Computed values

## non-crystalline SiO2 carrying 4.1 OH per nm² of surface, C atom (in C7H8OSi; bonded to 2 C and Si) of the adsorbed product of the step O-H* + O-SiPh(OMe)2* → (O)2SiPh(OMe)* + MeOH (earlier: SiPh(OMe)3 binds at O-H and loses OMe as MeOH), θ = 0.69 nm⁻²
PBEsol ΔSCF on r2SCAN+rVV10 geometries results
remark: its lab check passed, but had no case like this; one small patch, and a learned potential made the glass; the surface is metastable, as it has a lower form; the product may have lower forms
core-level C 1s binding energy (from the vacuum level of the adsorbate-free surface, calibrated to one measured line): 290.06 eV